First-principles data

| compound | space group | system | functional | result | experiment |
|---|---|---|---|---|---|
| FeV3S4Cl4 | Cc | - | r2SCAN+rVV10 | bulk elastic modulus 33 GPa | - |
| Co1 Pd5 S2 Zn1 (0 0 1) | I-4m2 | no spin | PBEsol | E_surf 0.71 J m-2 | - |
| Ir1 P2 | P21/c | - | r2SCAN+rVV10 | formation enthalpy -0.83 eV per atom | - |
| BaTeO2(SO4) | P1 | - | r²SCAN | calculated band-gap energy 3.13 eV | - |
| O7 Ti1 W2 | P-1 | - | HSE06+D3 | formation enthalpy -2.30 eV per atom | - |
| 2D layered perovskite Cs3Sb2I9 | - | - | HSEsol | calculated Eg (direct) 1.84 eV; calculated Eg (with SOC) 1.68 eV; ρ 4.71 g/cc; E_compound − E_competing phases -34 meV per atom | band gap = 2.05 eV (layered perovskite) |
| AlTiN | I41md | - | r²SCAN | ρ 4.16 g/cc; E_compound − E_competing phases 495 meV per atom; cohesive energy Ec 5.27 eV per atom; density of states at the Fermi level 0.19 per eV per atom | - |
| Cu2 La2 O10 Tc3 | P21/c | - | r2SCAN+U | shear modulus μ 43 GPa; Young's modulus of elasticity 118 GPa | - |
| Mo5 Si2 | I-4m2 | - | r²SCAN | V/N 14.4 Å3/atom | - |
| Fe1 O3 V1 | R3c | - | HSE06 | HSE06 mean altermagnetic band splitting 0.046 eV | - |
| Ga2 Hg1 S2 | P63/mmc | - | r2SCAN+rVV10 | formation enthalpy -0.58 eV per atom | - |
| (NH4)2Rb3Al4TaF22 | P1 | - | DD-r2SCANH with spin-orbit coupling | DD-r2SCANH minimum direct gap minus fundamental gap 0.00 eV | - |
| At5 Ga1 Mg1 | P21/m | - | r2SCAN+rVV10 | net spin moment 0.00 μB per atom | - |
| Co1 Pd3 S1 | R-3c | double counting: fixed, bands: pbesol, kelvin: 600 | PBEsol+DMFT at 600 K with a fixed double counting, paramagnetic | energy gap from paramagnetic DMFT 0.0 eV; correlation-induced mass enhancement calculated with DMFT 2.53; Sommerfeld coefficient γ per formula unit from DMFT 31.8 mJ/(mol K²); largest long-time local moment (z component, paramagnetic DMFT) 1.09 μ_B; maximum root-mean-square z component of the instantaneous local moment in DMFT 1.61 μ_B | - |
| O6 Pt1 Ti2 | P21/c | - | r²SCAN | calculated Eg (direct) 1.01 eV | - |
| Fe1 O2 Zn1 | Fdd2 | - | r2SCANh | electronic band gap (r2SCANh hybrid meta-GGA) 0.33 eV; offset of the lowest direct bandgap above the fundamental bandgap with the r2SCANh hybrid functional 0.30 eV | - |
| chalcopyrite BeCN2 | - | - | the RPA on formation and cohesion (on r2SCAN's orbitals) | RPA energy of formation ΔEf -0.45 eV per atom; E_coh (RPA) 5.41 eV per atom | - |
| Ba1 Cu1 O3 Y1 | Pbcm | - | PET-MAD, harmonic, on a structure that the potential relaxed and DFT didn't | minimum optical mode frequency at Γ from a machine-learning force field (MLFF, imaginary modes negative) 26 cm-1; highest Γ-point phonon frequency without LO-TO splitting (machine-learning potential) 717 cm-1; lowest cell-doubling zone-boundary phonon frequency (MLIP, imaginary modes shown as negative) 7 cm-1; frequency of the most unstable phonon mode with a machine-learned interatomic potential (negative, or 0 if all modes are stable) 0 cm-1; maximum phonon frequency (machine-learning potential) 717 cm-1; MLIP-predicted mean phonon wavenumber 263 cm-1 | - |
| Al8 Fe7 | C2/m | - | r²SCAN | ρ 5.23 g/cc; E_compound − E_competing phases 32 meV per atom; cohesive energy Ec 4.31 eV per atom; density of states at the Fermi level 0.32 per eV per atom | - |
| Co1 Ga1 Ni6 (1 1 4) | P4/mmm | - | r²SCAN | electron work function 4.87 eV | - |
| C5 Hf1 W4 | R3m | compare: mixture | LDA | DFT-LDA bandgap Eg 0.00 eV | - |
| N2 Nb1 | C2/m | - | r²SCAN | calculated band-gap energy 0.00 eV | - |
| Y3B | R-3m | - | r²SCAN | formation enthalpy -0.17 eV per atom | - |
| Cr2 Te3 | P-31c | - | r²SCAN | ρ 6.28 g/cc; E_compound − E_competing phases -8 meV per atom; cohesive energy Ec 3.22 eV per atom; density of states at the Fermi level 0.23 per eV per atom | density = 7 g/cm³ |